| Formula | Symmetry | Theory | Electron effective mass in the ab plane [m0] | Electron mass parallel to the c-axis [m0] |
|---|---|---|---|---|
| Cl4 Rb2 Ti1 | I4/mmm | r²SCAN+U+rVV10 | 4.2 | 5.4 |